r²SCAN+rVV10 shifted to the HSE06 gap predicts that anti-K2NiF4-type K4OBr2 has a calculated offset of the absorption onset above the band gap of 0.49 eV, a direct-transition absorption onset at α = 10 × 10⁴ cm⁻¹ of 5.87 eV, a direct absorption coefficient at 589 nm of 0.00 per μm and an ideal solar cell efficiency for a 0.5 μm thick absorber with direct absorption only of 11.5 %.
r²SCAN shifted to the HSE06 gap gives HoZnAsO [P4/nmm, no. 129] (remark: 4f levels left out) a calculated offset of the absorption onset above the band gap of 0.66 eV, a direct-transition absorption onset at α = 10 × 10⁴ cm⁻¹ of 2.92 eV, a direct absorption coefficient at 589 nm of 0.072 per μm and an ideal solar cell efficiency for a 0.5 μm thick absorber with direct absorption only of 10.1 %.
r²SCAN+rVV10 shifted to the HSE06 gap predicts that BiSbTe3 [R3m, no. 160] has a calculated offset of the absorption onset above the band gap of 0.21 eV, a direct-transition absorption onset at α = 10 × 10⁴ cm⁻¹ of 1.13 eV, a direct absorption coefficient at 589 nm of 110 per μm and an ideal solar cell efficiency for a 0.5 μm thick absorber with direct absorption only of 18.3 %.
r²SCAN+rVV10 shifted to the HSE06 gap predicts that the magnesium indium tin arsenide MgIn2SnAs4 [I-42m, no. 121] has a calculated offset of the absorption onset above the band gap of 0.07 eV, a direct-transition absorption onset at α = 10 × 10⁴ cm⁻¹ of 2.18 eV, a direct absorption coefficient at 589 nm of 8.6 per μm and an ideal solar cell efficiency for a 0.5 μm thick absorber with direct absorption only of 27.9 %.
r²SCAN+rVV10 shifted to the HSE06 gap gives K2Mg2SbP [P4mm, no. 99] a calculated offset of the absorption onset above the band gap of 0.14 eV, a direct-transition absorption onset at α = 10 × 10⁴ cm⁻¹ of 3.06 eV, a direct absorption coefficient at 589 nm of 1.2 per μm and an ideal solar cell efficiency for a 0.5 μm thick absorber with direct absorption only of 19.8 %.
r²SCAN shifted to the HSE06 gap predicts that the barium copper chromium sulfide BaCu2CrS4 [I222, no. 23] has a calculated offset of the absorption onset above the band gap of 0.11 eV, a direct-transition absorption onset at α = 10 × 10⁴ cm⁻¹ of 1.78 eV, a direct absorption coefficient at 589 nm of 21 per μm and an ideal solar cell efficiency for a 0.5 μm thick absorber with direct absorption only of 29.3 %.
r²SCAN shifted to the HSE06 gap gives the barium neodymium manganese sulfide BaNd2MnS5 [I4/mcm, no. 140] (remark: 4f levels left out) a calculated offset of the absorption onset above the band gap of 0.35 eV, a direct-transition absorption onset at α = 10 × 10⁴ cm⁻¹ of 3.21 eV, a direct absorption coefficient at 589 nm of 0.00 per μm and an ideal solar cell efficiency for a 0.5 μm thick absorber with direct absorption only of 13.7 %.
r²SCAN+rVV10 shifted to the HSE06 gap predicts that the thallium lanthanum protactinium sulfide Tl2La2PaS6 [C2/m, no. 12] has a calculated offset of the absorption onset above the band gap of 0.03 eV, a direct-transition absorption onset at α = 10 × 10⁴ cm⁻¹ of 2.23 eV, a direct absorption coefficient at 589 nm of 0.00 per μm and an ideal solar cell efficiency for a 0.5 μm thick absorber with direct absorption only of 17.3 %.
r²SCAN+rVV10 shifted to the HSE06 gap predicts that the calcium yttrium silver selenide CaYAgSe3 [P21/m, no. 11] has a calculated offset of the absorption onset above the band gap of 0.65 eV, a direct-transition absorption onset at α = 10 × 10⁴ cm⁻¹ of 3.22 eV, a direct absorption coefficient at 589 nm of 0.65 per μm and an ideal solar cell efficiency for a 0.5 μm thick absorber with direct absorption only of 14.3 %.
r²SCAN+rVV10 shifted to the HSE06 gap predicts that the francium cadmium telluride Fr2Cd2Te3 [C2/m, no. 12] has a calculated offset of the absorption onset above the band gap of 0.09 eV, a direct-transition absorption onset at α = 10 × 10⁴ cm⁻¹ of 2.81 eV, a direct absorption coefficient at 589 nm of 1.3 per μm and an ideal solar cell efficiency for a 0.5 μm thick absorber with direct absorption only of 24.3 %.
r²SCAN+rVV10 shifted to the HSE06 gap predicts that K2RuBr4Cl2 [C2/m, no. 12] has a calculated offset of the absorption onset above the band gap of 0.82 eV, a direct-transition absorption onset at α = 10 × 10⁴ cm⁻¹ of 2.81 eV, a direct absorption coefficient at 589 nm of 0.30 per μm and an ideal solar cell efficiency for a 0.5 μm thick absorber with direct absorption only of 10.7 %.
r²SCAN+rVV10 shifted to the HSE06 gap gives the barium scandium arsenide Ba3ScAs3 [P21/c, no. 14] a calculated offset of the absorption onset above the band gap of 0.03 eV, a direct-transition absorption onset at α = 10 × 10⁴ cm⁻¹ of 2.09 eV, a direct absorption coefficient at 589 nm of 11 per μm and an ideal solar cell efficiency for a 0.5 μm thick absorber with direct absorption only of 22.9 %.
r²SCAN shifted to the HSE06 gap gives the barium iridium fluoride BaIrF6 [R-3, no. 148] a calculated offset of the absorption onset above the band gap of 0.09 eV, a direct-transition absorption onset at α = 10 × 10⁴ cm⁻¹ of 5.32 eV, a direct absorption coefficient at 589 nm of 0.00 per μm and an ideal solar cell efficiency for a 0.5 μm thick absorber with direct absorption only of 4.7 %.
r²SCAN shifted to the HSE06 gap gives the potassium americium niobium oxide KAmNb4O12 [Amm2, no. 38] a calculated offset of the absorption onset above the band gap of 1.01 eV, a direct-transition absorption onset at α = 10 × 10⁴ cm⁻¹ of 5.09 eV, a direct absorption coefficient at 589 nm of 0.00 per μm and an ideal solar cell efficiency for a 0.5 μm thick absorber with direct absorption only of 2.9 %.
r²SCAN shifted to the HSE06 gap predicts that the barium scandium aluminum oxide Ba3ScAl2O8 [C2/m, no. 12] has a calculated offset of the absorption onset above the band gap of 0.21 eV, a direct-transition absorption onset at α = 10 × 10⁴ cm⁻¹ of 2.43 eV, a direct absorption coefficient at 589 nm of 0.00 per μm and an ideal solar cell efficiency for a 0.5 μm thick absorber with direct absorption only of 14.1 %.
r²SCAN+rVV10 shifted to the HSE06 gap gives KPdPS4 [P42/mnm, no. 136] a calculated offset of the absorption onset above the band gap of 0.44 eV, a direct-transition absorption onset at α = 10 × 10⁴ cm⁻¹ of 3.39 eV, a direct absorption coefficient at 589 nm of 0.00 per μm and an ideal solar cell efficiency for a 0.5 μm thick absorber with direct absorption only of 3.5 %.
r²SCAN shifted to the HSE06 gap + SOC gives the barium lead telluride BaPb2Te3 [Immm, no. 71] a calculated offset of the absorption onset above the band gap of 0.16 eV, a direct-transition absorption onset at α = 10 × 10⁴ cm⁻¹ of 1.56 eV, a direct absorption coefficient at 589 nm of 51 per μm and an ideal solar cell efficiency for a 0.5 μm thick absorber with direct absorption only of 26.5 %.
r²SCAN+rVV10 shifted to the HSE06 gap predicts that the rubidium barium cadmium antimonide Rb2BaCdSb2 [Pmc21, no. 26] has a calculated offset of the absorption onset above the band gap of 0.09 eV, a direct-transition absorption onset at α = 10 × 10⁴ cm⁻¹ of 1.86 eV, a direct absorption coefficient at 589 nm of 14 per μm and an ideal solar cell efficiency for a 0.5 μm thick absorber with direct absorption only of 22.1 %.
r²SCAN shifted to the HSE06 gap gives CuPS3 [C2/m, no. 12] a calculated offset of the absorption onset above the band gap of 0.64 eV, a direct-transition absorption onset at α = 10 × 10⁴ cm⁻¹ of 2.75 eV, a direct absorption coefficient at 589 nm of 0.00 per μm and an ideal solar cell efficiency for a 0.5 μm thick absorber with direct absorption only of 10.7 %.
r²SCAN+U shifted to the HSE06 gap predicts that the bismuth tungsten oxide Bi17W3O34 [P1, no. 1] has a calculated offset of the absorption onset above the band gap of 0.52 eV, a direct-transition absorption onset at α = 10 × 10⁴ cm⁻¹ of 3.61 eV, a direct absorption coefficient at 589 nm of 2.8 per μm and an ideal solar cell efficiency for a 0.5 μm thick absorber with direct absorption only of 16.1 %.
r²SCAN+rVV10 shifted to the HSE06 gap predicts that the potassium thallium indium bromide KTlIn2Br4 [P2/m, no. 10] has a calculated offset of the absorption onset above the band gap of 0.08 eV, a direct-transition absorption onset at α = 10 × 10⁴ cm⁻¹ of 3.32 eV, a direct absorption coefficient at 589 nm of 0.00 per μm and an ideal solar cell efficiency for a 0.5 μm thick absorber with direct absorption only of 13.7 %.
r²SCAN+rVV10 shifted to the HSE06 gap predicts that the thallium tin iodide Tl2SnI4 [Cmmm, no. 65] has a calculated offset of the absorption onset above the band gap of 0.62 eV, a direct-transition absorption onset at α = 10 × 10⁴ cm⁻¹ of 3.38 eV, a direct absorption coefficient at 589 nm of 0.00 per μm and an ideal solar cell efficiency for a 0.5 μm thick absorber with direct absorption only of 4.6 %.
r²SCAN shifted to the HSE06 gap gives Ag3(AsO4)2 [P21/c, no. 14] a calculated offset of the absorption onset above the band gap of 0.03 eV, a direct-transition absorption onset at α = 10 × 10⁴ cm⁻¹ of 1.92 eV, a direct absorption coefficient at 589 nm of 36 per μm and an ideal solar cell efficiency for a 0.5 μm thick absorber with direct absorption only of 26.2 %.
r²SCAN+rVV10 shifted to the HSE06 gap gives Tl2GeI2Cl2 [I4/mmm, no. 139] a calculated offset of the absorption onset above the band gap of 0.01 eV, a direct-transition absorption onset at α = 10 × 10⁴ cm⁻¹ of 2.95 eV, a direct absorption coefficient at 589 nm of 8.0 per μm and an ideal solar cell efficiency for a 0.5 μm thick absorber with direct absorption only of 23.8 %.